Benchmark for MgMnF6 (R-3)

### Density
| source | value | notes |
|---|---|---|
| measured | 3.39 g/cm³ | LiSbF6 type, X-ray density |
| DFT (r2SCAN) | 3.43 g/cm³ | calculated |
| r²SCAN+rVV10 | 3.56 g/cm³ | calculated |
| r²SCAN+U | 3.43 g/cm³ | calculated |